DFT results

Compound & Symmetry & System & Theory & Bulk modulus K [GPa] \\
\hline
Hf3GeC2 & P63/mmc & - & PET-MAD-S 1.6 (machine-learned potential) & 176 \\
barium copper sulfide (BaCu2S4) & I41/a, #88 & - & MACE-MPA-0 (machine-learned potential) & 51 \\
TeAsI & P21/m & - & r2SCAN+D3(BJ) & 20 \\
intermetallic V6W & R-3, #148 & - & PET-OMAD-S (machine-learned potential) & 181 \\
magnesium platinum silicide (MgPtSi) & Pnma, #62 & - & MACE-MPA-0 (machine-learned potential) & 118 \\
Zn3CdS2Se2 & Pmm2, #25 & - & r2SCAN meta-GGA & 67 \\
intermetallic WNi4Al & F-43m, #216 & - & GGA-PBEsol & 239 \\
intermetallic Hf2Rh & I4/mmm, #139 & - & SevenNet-0 (machine-learned potential) & 157 \\
barium aluminum hafnium oxide (BaAl2Hf2O8) & P-3, #147 & on the lattice of BaAl2Ti2O8 & SevenNet-l3i5 (machine-learned potential) & 93 \\
SnCd5S5Se & Pm, #6 & - & PET-OMat-S (machine-learned potential) & 60 \\
Ga2SbP & Pmc21, #26 & - & HSE06 hybrid DFT & 68 \\
Li2AlGaTe4 & Pc & - & PET-OMat-S (machine-learned potential) & 27 \\
MgAgAs-type hafnium nickel stannide & - & - & GGA-PBEsol & 139 \\
ε-InAu3 & - & - & r2SCAN meta-GGA & 125 \\
platinum lead germanide (Pt10PbGe) & Pmmm, #47 & - & GGA-PBEsol & 237 \\
intermetallic MoIrCu4 & F-43m, #216 & - & HSE06 hybrid DFT & 220 \\
CoRu2Au & P4/mmm & - & PET-OMat-S (machine-learned potential) & 211 \\
ZrW2VC4 & C2/m & - & MACE-MPA-0 (machine-learned potential) & 305 \\
Yb6O6SeS2 & P-31m, #162 & - & r2SCAN meta-GGA & 138 \\
cadmium zinc sulfide (Cd3Zn2S5) & I-4m2, #119 & - & PET-OMAD-S (machine-learned potential) & 66 \\
Sr2SeI2 & R-3m, #166 & on the lattice of Sr2TeI2 & PBEsol+D3(BJ) & 12 \\
intermetallic VPd6In & P4/mmm, #123 & - & GGA-PBEsol & 194 \\
intermetallic Co4ZnIn3 & P4/mmm, #123 & - & GGA-PBEsol & 161 \\
Fe6NO & R-3, #148 & - & GGA-PBEsol & 180 \\